| Compound | Case | Method | Remark | Result |
|---|---|---|---|---|
| amorphous Al2O3 with 7.2 OH groups/nm² | C atom (in a molecule with no bond to the surface; bonded to 3 H and C; one of 4 alike) of intact adsorbed SiH3(NiPr2), areal coverage of 0.90 per square nanometer | HSE06 ΔSCF on r2SCAN+rVV10 geometries | not checked against measurements; one small patch, and a learned potential made the glass; the surface is metastable, as it has a lower form | ΔBE(C 1s) vs. C bonded to 3 H and C in SiH3(NiPr2)(g) -0.20 eV |
| amorphous SiO2 with 4.1 OH groups/nm² | C atom (in a molecule with no bond to the surface; bonded to H, 2 C and Hf; one of 8 alike) of intact adsorbed Hf(MeCp)2Me(OMe), areal coverage of 0.69 per square nanometer | HSE06 ΔSCF on r2SCAN+rVV10 geometries | not checked against measurements; one small patch, and a learned potential made the glass; the surface is metastable, as it has a lower form | core-level C 1s binding-energy shift (relative to C bonded to H, 2 C and Hf in gaseous Hf(MeCp)2Me(OMe), a mean over 8 such atoms) 0.20 eV |
| β-Si3N4(0001) surface with 6.0 OH and 6.0 NH groups per nm² | C atom (in C12H33N4Zr; bonded to 3 H and C; C-C 1.51 Å) of reacted Zr(NEtMe)4 (turned into C12H33N4Zr (with H from the slab, on O)), areal coverage of 0.67 per square nanometer | HSE06 ΔSCF on r2SCAN+rVV10 geometries | not checked against measurements; the surface is metastable, as it has a lower form; other products may be lower | shift in C 1s core-electron binding energy from that of C bonded to 3 H and C in gas-phase Zr(NEtMe)4 0.57 eV |
| clean m-HfO2(-111) | C atom (in C9H21O3Ti; bonded to 3 H and C; one of 6 alike) of the adsorbed product of the step Ti(OiPr)4 → Ti(OiPr)3* + OiPr*, areal coverage of 0.76 per square nanometer | PBEsol ΔSCF on r2SCAN+rVV10 geometries | not checked against measurements; the product may have lower forms | core-level C 1s binding-energy shift (relative to C bonded to 3 H and C in gaseous Ti(OiPr)4) 0.01 eV |
| SiO2 on (1-100)-oriented SiC (4H polytype) | C atom (bonded to 4 Si at 1.89 to 1.99 Å; 3.0 Å from the defect's centre; 1.9 Å into the 4H-SiC from the interface) at a C vacancy (charge 0; 3.7 Å into the 4H-SiC from the interface) in a stack | PBEsol ΔSCF on HSE06 geometries | atoms' shifts narrowly missed their lab check; one small model of the interface | EB(C 1s) − ⟨EB⟩(C 1s inside defect-free 4H-SiC) 0.29 eV; C 1s initial-state shift with respect to the average binding energy in the interior of the 4H-SiC without the defect 0.39 eV; total minus initial-state C 1s core-level shift, both referenced to the mean line inside defect-free 4H-SiC -0.10 eV |